Simulation summary

Crystal; Space group; Theory; Number of electrons in occupied 5d states per La atom; Lanthanum 5d band centre (filled states only, valence band top at zero) [eV]; Number of electrons in occupied 4f states per La atom; Lanthanum 4f band centre (filled states only, valence band top at zero) [eV]; Number of electrons in occupied 2p states per N atom; Nitrogen 2p band centre (filled states only, valence band top at zero) [eV]
La3NSe3; Pnma; r²SCAN+rVV10; 1.7; -2.29; 0.2; -1.08; 3.9; -1.07